First-principles data

According to r2SCAN+rVV10 on rescaled rev-vdW-DF2 geometries, interstitial O in the subsurface of Si-terminated ZrSi2(021) (axes c < a < b, the most weakly bound atom of an adsorbed layer of 4.9 O atoms/nm² (3 per cell), with the others left on the surface, most stable site up to 2.58 Å deep) (remark: the same calculation in rev-vdW-DF2 missed its lab check on pure metals) has an energy relative to O on the surface of 1.04 eV.